- tetragonal Zn₃PdRh₂ (space group #123), neutral H at an interstitial site, 24-atom supercell, elemental reference states: PET-OMat-S (machine-learned potential) defect formation energy 0.20 eV
- trigonal Hf₃S₄Se₂ (space group #157), neutral S antisite on the Se site, 27-atom supercell, elemental reference states: r²SCAN+D3(BJ) defect formation energy -0.51 eV
- orthorhombic Zn₂Hg₃SeTe₄ (space group #44), neutral vacancy on the Hg sublattice (site 2 of 3), 30-atom supercell, elemental reference states: N12 (remark: doubtful: it includes the strain energy of another functional's geometry) defect formation energy 1.66 eV
- tetragonal Hf₄N₅ (space group #87), neutral vacancy on the Hf sublattice, 36-atom host supercell, N-rich regime: GGA-PBEsol defect formation energy 1.13 eV